Calculated properties

[DFT-HSE06] diamond cubic Si [Fd-3m], Mn on Si's site, charge 0, spin 3/2, about C3v symmetry, nucleus: Si with 3 Si at 2.33 to 2.36 Å and 1 Mn at 2.48 Å, 2.48 Å from the atom with the most spin, mean of 3 alike (remark: may be spin-contaminated; the isotropic part lacks core polarization): principal ²⁹Si hyperfine value (smallest in size) = 36.4 MHz, principal ²⁹Si hyperfine value (middle in size) = 36.7 MHz, principal ²⁹Si hyperfine value (largest in size) = 66.0 MHz